[DFT (LDA)] orthorhombic intermetallic FeNi5 (Pmmm, #47), sheared by +3.38% between the [001] and [010] axes: magnetic moment = 0.94 μB/atom
[DFT-r2SCAN] trigonal intermetallic Ba3Mg2Cu2Bi4 (P-3m1, #164), biaxial ε_∥ = -2%, (0001) plane: strain normal to the (0001) plane = 1.303 %